Formula & System & Functional & Remark & Quadrupole coupling C_Q of ⁷¹Ga [MHz] \\
\hline
amorphous InGaZnO4 & Ga atom (bonded to 5 O; 3.64 Å from the defect) at interstitial H (charge -1; as H on metal; nearest metals In at 1.7 Å, Ga at 2.4 Å, In at 2.6 Å, In at 3.1 Å and In at 3.2 Å) & LAK on r2SCAN geometries & such values missed their lab check; a learned potential made the glass; usually not the lowest form at this charge & -21.8 \\